We ran LDA on MgCdZnCuO₄ (space group Pm) (remark: doubtful: it includes the strain energy of another functional's geometry) and found that its ΔE_mix vs. Pm MgCdZn₂O₄ and Pm MgCdCu₂O₄ is 19.87 meV per atom.